Calculated properties

CsScS2 (R3m) by DFT-HSE06 => calculated E_g^dir 3.339 eV
SnSiGe2 (1 1 0) (Imm2, #44), 3.9 Å film, hydrogen-capped by DFT-PBEsol => calculated E_g^dir 2.954 eV